Relaxed structures from a DFT study of the aqueous equilibrium [Ru(H2O)6]³⁺ + C6H18N4 ⇌ [Ru(C6H18N4)(H2O)2]³⁺ + 4 H2O; ligand, in any protonation state: triethylenetetramine

They can include metastable forms and fragments. Learned potentials proposed many of the starting structures.

A dissolved species (6 C, 22 H, 4 N, 2 O and 1 Ru atoms, charge +3, doublet), relaxed in B3LYP-D4 in a continuum of water:
35
pbc="F F F"
Ru -0.122 -0.721 -0.498
N -1.752 0.223 -1.466
C -2.473 1.138 -0.538
C -2.387 0.556 0.858
N -0.972 0.175 1.171
C -0.094 1.276 1.682
C 0.638 1.944 0.533
N 1.157 0.914 -0.424
C 2.555 0.437 -0.177
C 2.55 -0.668 0.86
N 1.507 -1.659 0.476
H -1.459 0.736 -2.304
H -2.388 -0.509 -1.799
H -1.999 2.126 -0.593
H -3.523 1.251 -0.843
H -2.757 1.263 1.615
H -2.983 -0.366 0.924
H -1.018 -0.532 1.913
H 0.608 0.821 2.39
H -0.701 2.009 2.232
H -0.032 2.599 -0.036
H 1.471 2.555 0.908
H 1.156 1.35 -1.353
H 2.931 0.055 -1.137
H 3.187 1.281 0.134
H 3.538 -1.148 0.914
H 2.308 -0.283 1.858
H 1.208 -2.19 1.301
H 1.904 -2.352 -0.167
O -1.337 -2.444 -0.389
O 0.678 -1.47 -2.3
H -2.201 -2.405 0.057
H -0.925 -3.288 -0.138
H 0.136 -1.42 -3.106
H 1.591 -1.255 -2.557

A dissolved species (6 C, 24 H, 4 N, 3 O and 1 Ru atoms, charge +3, doublet), relaxed in B3LYP-D4 in a continuum of water:
38
pbc="F F F"
Ru -0.264 0.765 0.227
N -0.72 2.675 -0.549
C -0.889 2.554 -2.029
C -1.481 1.191 -2.359
N -0.622 0.171 -1.706
C -1.113 -1.23 -1.687
C -0.23 -2.013 -0.726
N -0.249 -1.351 0.615
C 0.594 -2.028 1.638
C 2.098 -2.006 1.423
N 2.725 -0.684 1.703
H -1.592 2.998 -0.118
H -0.019 3.39 -0.333
H -1.526 3.363 -2.416
H 0.107 2.65 -2.485
H -1.52 1.03 -3.447
H -2.498 1.089 -1.953
H 0.278 0.166 -2.204
H -1.076 -1.669 -2.695
H -2.16 -1.223 -1.348
H -0.573 -3.056 -0.637
H 0.806 -2.021 -1.094
H -1.204 -1.463 0.972
H 0.346 -1.585 2.613
H 0.294 -3.087 1.673
H 2.381 -2.291 0.401
H 2.545 -2.734 2.113
H 2.416 0.037 0.989
H 3.749 -0.754 1.665
O -2.315 0.723 0.797
O 0.097 1.435 2.268
O 1.625 0.942 -0.122
H 1.906 0.886 -1.05
H -2.984 0.295 0.236
H 0.206 0.72 2.917
H -2.517 0.48 1.716
H 0.899 1.977 2.354
H 2.479 -0.34 2.64

A dissolved species (6 C, 24 H, 4 N, 3 O and 1 Ru atoms, charge +3, doublet), relaxed in B3LYP-D4 in a continuum of water:
38
pbc="F F F"
Ru -0.223 0.762 0.228
N -0.679 2.676 -0.544
C -0.87 2.554 -2.021
C -1.476 1.195 -2.341
N -0.613 0.17 -1.7
C -1.114 -1.228 -1.669
C -0.219 -2.017 -0.723
N -0.212 -1.351 0.617
C 0.645 -2.025 1.63
C 2.144 -2.028 1.382
N 2.797 -0.713 1.635
H -1.542 3.007 -0.102
H 0.032 3.384 -0.339
H -1.507 3.366 -2.4
H 0.12 2.643 -2.492
H -1.531 1.032 -3.428
H -2.487 1.1 -1.921
H 0.278 0.157 -2.212
H -1.098 -1.668 -2.678
H -2.154 -1.213 -1.312
H -0.568 -3.056 -0.626
H 0.81 -2.032 -1.109
H -1.161 -1.459 0.99
H 0.424 -1.562 2.603
H 0.331 -3.079 1.689
H 2.4 -2.328 0.358
H 2.595 -2.756 2.069
H 3.818 -0.797 1.563
H 2.587 -0.362 2.578
O -2.263 0.736 0.83
O 0.246 1.391 2.261
O 1.662 0.92 -0.155
H 1.925 0.875 -1.089
H -2.946 0.34 0.263
H -0.239 2.179 2.556
H -2.457 0.462 1.742
H 0.072 0.716 2.938
H 2.474 0.01 0.928

A dissolved species (6 C, 24 H, 4 N, 3 O and 1 Ru atoms, charge +3, doublet), relaxed in B3LYP-D4 in a continuum of water:
38
pbc="F F F"
Ru -0.237 0.715 0.228
N -0.734 2.621 -0.536
C -0.852 2.512 -2.021
C -1.418 1.146 -2.384
N -0.572 0.127 -1.711
C -1.065 -1.273 -1.695
C -0.184 -2.059 -0.733
N -0.207 -1.394 0.607
C 0.637 -2.057 1.636
C 2.142 -2.02 1.428
N 2.753 -0.69 1.711
H -1.628 2.92 -0.131
H -0.058 3.351 -0.289
H -1.484 3.318 -2.422
H 0.157 2.623 -2.442
H -1.415 0.995 -3.474
H -2.449 1.031 -2.02
H 0.335 0.12 -2.196
H -1.027 -1.711 -2.704
H -2.111 -1.263 -1.356
H -0.529 -3.1 -0.644
H 0.853 -2.069 -1.098
H -1.164 -1.5 0.961
H 0.38 -1.607 2.606
H 0.348 -3.119 1.678
H 2.432 -2.301 0.407
H 2.595 -2.742 2.119
H 2.44 0.029 0.998
H 3.777 -0.75 1.678
O -2.276 0.532 0.82
O 0.199 1.291 2.284
O 1.649 0.935 -0.12
H 1.936 0.845 -1.043
H -2.513 0.968 1.656
H 0.231 2.251 2.428
H -2.996 0.712 0.194
H -0.441 0.958 2.935
H 2.496 -0.348 2.646

A dissolved species with 12 outer waters (6 C, 46 H, 4 N, 14 O and 1 Ru atoms, charge +3, doublet), relaxed in B3LYP-D4 in a continuum of water:
71
pbc="F F F"
Ru 0.297 0.666 0.273
N -1.271 2.101 0.219
C -1.456 2.725 1.554
C -1.108 1.7 2.618
N 0.211 1.076 2.313
C 1.411 1.859 2.743
C 1.919 2.735 1.608
N 1.901 1.987 0.319
C 3.145 1.236 -0.021
C 3.154 -0.124 0.654
N 1.842 -0.779 0.415
H -1.151 2.826 -0.498
H -2.134 1.607 -0.036
H -0.802 3.604 1.622
H -2.493 3.071 1.683
H -1.089 2.154 3.62
H -1.85 0.889 2.619
H 0.264 0.173 2.822
H 2.174 1.134 3.049
H 1.162 2.472 3.621
H 1.279 3.615 1.475
H 2.938 3.091 1.824
H 1.757 2.69 -0.431
H 3.148 1.112 -1.113
H 4.03 1.825 0.262
H 3.976 -0.74 0.26
H 3.298 -0.029 1.737
H 1.657 -1.468 1.149
H 1.878 -1.316 -0.455
O -1.167 -0.816 0.335
O 0.436 0.614 -1.788
H -2.129 -0.552 0.327
H -1.022 -1.621 0.929
H -0.364 0.832 -2.344
H 0.927 -0.117 -2.254
O 1.481 3.993 -1.707
H 0.538 3.92 -1.989
H 1.995 3.776 -2.499
O 0.501 -4.147 -0.478
H -0.096 -3.661 -1.097
H 0.301 -5.088 -0.605
O -0.993 -2.368 -2.008
H -0.992 -1.77 -1.228
H -0.233 -2.061 -2.549
O 1.453 -1.454 -3.088
H 2.065 -2.091 -2.633
H 1.78 -1.347 -3.993
O -0.615 -2.936 1.732
H -0.175 -3.479 1.034
H -1.383 -3.466 2.059
O -2.727 -4.417 2.645
H -2.794 -4.432 3.613
H -3.591 -4.09 2.347
O 2.848 -3.29 -1.676
H 2.091 -3.66 -1.161
H 3.485 -2.979 -1.015
O -1.194 3.75 -2.289
H -1.474 2.92 -2.738
H -1.689 4.467 -2.711
O -1.651 1.231 -3.322
H -1.414 1.158 -4.259
H -2.324 0.522 -3.162
O -3.236 -0.878 -2.679
H -2.516 -1.547 -2.57
H -3.887 -1.269 -3.282
O -3.598 0.085 -0.134
H -3.655 -0.282 -1.05
H -4.394 -0.216 0.329
O 0.719 -1.442 3.591
H 0.252 -2.067 2.987
H 0.36 -1.619 4.473
